Formula & Space group & System & Method & Calculated electronic band gap [eV] \\
\hline
TaMnIrNi & Pmmm & on the lattice of VMnIrNi & DFT-HSE06 & 0.00 \\
Al$_9$In$_3$N$_2$ & P-3m1 & - & HISS & 0.00 \\
Mn2GeI6 & C2/m & - & HISS & 3.24 \\
SrCaPb$_2$Te$_4$ & Imma & Imma order with 62% unlike pairs & HSEsol & 1.62 \\